First-principles data

Task: estimate the DFT-PBEsol result for TaNbRu3Co3 (space group P-4m2).
Answer: ΔEf -0.19 eV/atom

Q: What does DFT (LDA) give for Ga2Ca3O6 (space group No. 139)?
A: The directionally averaged hole effective mass (harmonic mean) is 1.020 m_0.

Task: estimate the DFT-PBEsol result for La2MnZnAs2S2 (space group P-4m2) (+0.5% biaxial strain in the (100) plane).
Answer: unit cell dimension c 8.985 Å, calculated density 5.747 g/cm³, average nearest-neighbor distance ⟨dNN⟩ 2.657 Å, minimum first-shell distance around La 2.741 Å, distance from lanthanum to the furthest atom in its first coordination sphere 2.743 Å and strain perpendicular to the (100) plane -0.486 %

Task: estimate the B1WC result for ordered BeZnS0.5Te1.5 (space group No. 25) (at 0.5 GPa).
Answer: photon energy at which the absorption coefficient reaches 10 μm⁻¹ 3.629 eV, reflectance at 589 nm 21.91 %, optical constant n at 589 nm 2.760, extinction coefficient at 589 nm 0.000, optical constant n at 193 nm 2.202 and extinction coefficient at 193 nm 2.691

Q: What does vdW-DF give for Pd5Co (space group No. 187) (-0.8% biaxial strain in the (0001) plane)?
A: The density of states within about 0.2 eV of the Fermi energy is 1.412 states/eV per atom, the spin polarization around the Fermi energy is -32.95 % and the maximum local spin moment is 1.978 μ_B.

Task: estimate the DFT-PBEsol result for molybdenum (-1.5% biaxial strain in the (111) plane).
Answer: density of states within about 0.2 eV of the Fermi energy 0.611 states/eV per atom, average Fermi velocity 8.142 10⁵ m/s, energy relative to the unstrained structure 9.686 meV per atom and ⟨σ∥⟩ (tension positive) -6.233 GPa

Task: estimate the DFT (r2SCAN) result for Ir3Fe (space group No. 139).
Answer: bulk modulus 312 GPa

Q: What does optB88-vdW give for IrAgCuBr6 (space group No. 146)?
A: The density of states within about 0.2 eV of the Fermi energy is 0.916 states/eV per atom.